Simulation summary

We ran r2SCAN on Ta6C5 (C2/m, #12) and found that its shear modulus μ is 183 GPa and its Young's modulus E is 452 GPa.
When Sr4PbTi3O12 (Cm) is calculated with r2SCAN, the shear modulus μ is 84 GPa and the Young's modulus E is 210 GPa.
We ran r2SCAN on CsCl-type ScAl and found that its shear modulus μ is 47 GPa and its Young's modulus E is 118 GPa.
We ran r2SCAN on W9Re (R-3m, #166) and found that its shear modulus μ is 164 GPa and its Young's modulus E is 420 GPa.
When Cu2GaAlS4 (I-42m) is calculated with PBEsol, the shear modulus μ is 36 GPa and the Young's modulus E is 96 GPa.
When CaGaGeN3 (Cc, #9) is calculated with r2SCAN, the shear modulus μ is 75 GPa and the Young's modulus E is 195 GPa.
When ThPa3Hf2Si2N4 (I-4m2, #119) is calculated with r2SCAN, the shear modulus μ is 102 GPa and the Young's modulus E is 261 GPa.
When Mg2Zn2InNS4 (Pca21) is calculated with r2SCAN, the shear modulus μ is 31 GPa and the Young's modulus E is 82 GPa.
When Ti2Ni8IrPtAl4 (P4/mmm, #123) is calculated with PBEsol, the shear modulus μ is 93 GPa and the Young's modulus E is 242 GPa.
When tetragonal zinc phosphide is calculated with r2SCAN, the shear modulus μ is 39 GPa and the Young's modulus E is 100 GPa. Experiment gives it a Young's modulus of 76.4 GPa (polycrystal, ultrasonic wave velocities).
When YU2C3 (I4/mmm) is calculated with r2SCAN, the shear modulus μ is 77 GPa and the Young's modulus E is 198 GPa.
When Sr2Cd2SbAsF2 (R3m) is calculated with r2SCAN+rVV10, the shear modulus μ is 27 GPa and the Young's modulus E is 69 GPa.